First-principles data

Crystal & Space group & Functional & Remark & Magnetic moment [μB per atom] \\
\hline
Mo1 O4 Zn1 & I41/a & DFT (r2SCAN) & - & 0.00 \\
B4 Ta1 U1 & P6/mmm & DFT (r2SCAN) & the magnetic order is undecided & 0.00 \\
Be1 Cl4 Mn1 & Cmcm & r²SCAN+rVV10 & - & 0.00 \\
B2 F1 Li3 O4 & P21 & DFT (r2SCAN) & - & 0.00 \\
Ag1 As1 Pt5 & P4/mmm & DFT (r2SCAN) & - & 0.00 \\
As1 F5 N4 S4 & P21/m & r²SCAN+D4 & - & 0.00 \\
chalcopyrite GaAlP2 & - & r²SCANh & - & 0.00 \\
Fe1 Li2 O8 S2 & P21/c & DFT (r2SCAN) & the magnetic order is undecided & 0.00 \\
Bi3 Cl1 F2 O3 & Aem2 & DFT-PBE & - & 0.00 \\
CaPbF6 & Fm-3m & r²SCAN0 & - & 0.00 \\
Cr3 K1 S8 V2 & C2/m & DFT (r2SCAN) & the magnetic order is undecided & 0.50 \\
Be2 Cs1 O8 Tl1 V2 & P-3m1 & r²SCAN+rVV10 & - & 0.00 \\
ThRhAs & P63mc & DFT-PBE & - & 0.00 \\
LaGa4 & I4/mmm & DFT (r2SCAN) & - & 0.00 \\
AgNbO3 & R-3 & r²SCAN+U & - & 0.00 \\
Ge5 Pt3 Sr4 & R3 & DFT (r2SCAN) & - & 0.00 \\
H1 K1 O4 S1 & P1 & r²SCAN+rVV10 & - & 0.00 \\
B50 Li2 O18 Si5 & P1 & r²SCAN+rVV10 & - & 0.00 \\
F4 Hg1 O1 Ta1 & P-1 & r²SCAN+rVV10 & - & 0.00 \\
Hg3 S4 Tl2 & R3m & DFT-PBEsol & - & 0.00 \\
IrOsO4 & Pmmm & DFT (r2SCAN) & - & 0.00 \\
As1 Bi1 Te3 & R3m & r²SCAN+D4 & - & 0.00 \\
CaMn2As2 & I4/mmm & r²SCAN+rVV10 & - & 0.00 \\
B2 Li2 Zn1 & R-3m & DFT (r2SCAN) & - & 0.00 \\